First-principles data

Calculations on elpasolite Rb2NaYF6 (space group Fm-3m) with DD-r2SCANH with spin-orbit coupling yield a DD-r²SCANH E_g(min. direct) − E_g(fundamental) of 0.00 eV. Calculations on Rb2TiO3 (space group Cmcm) (no spin) with r2SCAN+rVV10 yield a computed minimum vertical gap between the valence and conduction bands of 4.02 eV. With r2SCAN, we obtain for Ti6GaC4 (space group Cmcm) a shear modulus of 142 GPa and an elastic modulus of 344 GPa. With r2SCAN, we obtain for the trigonal Co2Ga3 (01-11) surface (space group P-3m1) a surface formation energy of 1.4 J/m^2. With RPBE, we obtain for the triclinic Pd4Cu5Al (1 2 2) surface (space group P-1) a CO adsorption energy (RPBE) of -0.98 eV. Calculations on tetragonal Cu2GaAlSe4 (space group I-4) with HSE06 yield an atomic volume of 22 Å³ per atom. Calculations on the hexagonal Sc4InN3 (0001) surface (space group P6_3/mmc) with RPBE (remark: on the Sc side of (0001), nearest to Sc) yield a RPBE energy barrier for dissociative chemisorption of H2(g) of 0.185 eV and a H2 dissociation TS energy (RPBE) of 0.19 eV. Calculations on a dilute Ir solute in V2C (space group Pbcn) with r2SCAN yield an Ir solution enthalpy of 0.21 eV, a dissolution energy of iridium at saturation of 1.58 eV and a lattice volume change per dissolved iridium atom of 0.3 Å^3.